First-principles data

PBE0-D3(BJ) run on gas-phase reaction B(OiPr)3 + HF → BF(OiPr)2 + iPrOH (remark: not checked against measurements; the barrier from the reactants' complex may be much higher) finished: enthalpy of activation at 298 K (one step, relative to separated reactants) = 62.5 kJ/mol, ΔS‡ (298 K, 1 bar), one step, relative to separated reactants = -142 J/(mol K)
PW6B95-D3(BJ)//ωB97X-D3(BJ) run on the gas-phase protolysis IrCp(CO)2 + N2H4 → Ir(NH2NH)(CO)2 + CpH (remark: the same calculation in ωB97M-V missed its lab check on activation energies) finished: Δ‡H at 298 K (singlet PES, referenced to separated reactants) = 114.7 kJ/mol
ωB97M(2)//PBE0-D3(BJ) run on gas-phase reaction ZrF4 + H2O → ZrF3(OH) + HF (remark: not checked against measurements; the saddle lies below the separated products; the barrier from the reactants' complex may be much higher) finished: enthalpy of activation at 298 K (one step, relative to separated reactants) = 7.7 kJ/mol
PW6B95-D3(BJ)//ωB97X-D3(BJ) run on gas-phase ligand exchange Al(CH3CH(CH3)O)(CH3)2 + Si2H6 → AlH(CH3)2 + CH3CH(CH3)OSiH2SiH3 (remark: not checked against measurements; the saddle lies below the separated products) finished: Δ‡H at 298 K (singlet PES, referenced to separated reactants) = -5.8 kJ/mol
PW6B95-D3(BJ)//ωB97X-D3(BJ) run on the gas-phase addition MoO2F2 + SiH2Cl2 → MoO(SiH2ClO)ClF2 (remark: not checked against measurements) finished: Δ‡H at 298 K (singlet PES, referenced to separated reactants) = 47.9 kJ/mol
r²SCAN-D4//ωB97X-D3(BJ) run on gas-phase abstraction reaction of Zn(CH3)2 with OH to give Zn(CH2)(CH3) and H2O (remark: the same calculation in ωB97M-V missed its lab check on activation energies) finished: activation enthalpy at 298 K relative to the separated reactants on the doublet surface = -42.7 kJ/mol
ωB97M-V//PBE0-D3(BJ) run on gas-phase reaction Ge(OMe)4 + HF → GeF(OMe)3 + MeOH (remark: not checked against measurements; the barrier from the reactants' complex may be much higher) finished: enthalpy of activation at 298 K (one step, relative to separated reactants) = 18.7 kJ/mol, Gibbs free energy of activation at 298 K and 1 bar (one step, relative to separated reactants) = 64 kJ/mol, Gibbs free energy of activation at 500 K and 1 bar (one step, relative to separated reactants) = 95 kJ/mol, Gibbs free energy of activation at 700 K and 1 bar (one step, relative to separated reactants) = 124 kJ/mol
CCSD(T)//ωB97M-V run on gas-phase reaction Ir(acac)(cod) + H2 → IrH(cod) + Hacac, acac: acetylacetonato, cod: 1,5-cyclooctadiene (remark: not checked against measurements; the saddle lies below the separated products; oxidative addition wasn't searched) finished: enthalpy of activation at 298 K (one step, relative to separated reactants) = 122.3 kJ/mol
PW6B95-D3(BJ)//ωB97X-D3(BJ) run on gas-phase abstraction Ni(EtCp)2 + H → Ni(cyclo[C(CH2CH2)CHCHCHCH])(EtCp) + H2 (remark: the same calculation in ωB97M-V missed its lab check on activation energies; spin-contaminated; part of the path wasn't followed, so the barrier may be higher) finished: activation enthalpy at 298 K relative to the separated reactants on the doublet surface = 30.8 kJ/mol
CCSD(T)//PBE0-D3(BJ) run on gas-phase reaction In(OiPr)3 → InH(OiPr)2 + Me2CO (remark: not checked against measurements) finished: enthalpy of activation at 298 K (one step) = 125.4 kJ/mol
PBE0-D3(BJ) run on gas-phase reaction AlMe2(OEt) → AlHMe2 + MeCHO (remark: not checked against measurements; the saddle lies below the separated products) finished: enthalpy of activation at 298 K (one step) = 152.1 kJ/mol, one-step entropy change on activation at 298 K and 1 bar = -16 J/(mol K)
ωB97M-V//ωB97X-D3(BJ) run on gas-phase reaction SiCl4 + (CH3)3CNH2 → SiCl3NHC(CH3)3 + HCl (remark: this method missed its lab check on activation energies) finished: Δ‡H at 298 K (singlet PES, referenced to separated reactants) = 50.1 kJ/mol
ωB97M-V//ωB97X-D3(BJ) run on gas-phase oxygen atom transfer reaction MoOF4 + CO → MoF4 + CO2 (remark: this method missed its lab check on activation energies) finished: activation enthalpy at 298 K relative to the separated reactants on the triplet surface = 301.7 kJ/mol
r²SCAN-D4//PBE0-D3(BJ) run on gas-phase reaction Co(acac)(C2H4)2 + H2 → CoH(C2H4)2 + Hacac, acac: acetylacetonato (remark: not checked against measurements; the saddle lies below the separated products; a ground state's spin is unsure; oxidative addition wasn't searched) finished: enthalpy of activation at 298 K (one step, relative to separated reactants) = 104.4 kJ/mol
ωB97M-V//PBE0-D3(BJ) run on gas-phase reaction Lu(OMe)3 → LuH(OMe)2 + HCHO (remark: not checked against measurements; the saddle lies below the separated products) finished: enthalpy of activation at 298 K (one step) = 163.3 kJ/mol, Gibbs free energy of activation at 298 K and 1 bar (one step) = 169 kJ/mol, Gibbs free energy of activation at 500 K and 1 bar (one step) = 172 kJ/mol, Gibbs free energy of activation at 700 K and 1 bar (one step) = 174 kJ/mol
r²SCAN+rVV10//PBE0-D3(BJ) run on gas-phase reaction RuO3 → RuO + O2 (remark: the same calculation in ωB97M-V missed its lab check on main-group barriers; the saddle lies below the separated products; the products need a change of spin) finished: activation enthalpy at 298 K (one step) = 313.3 kJ/mol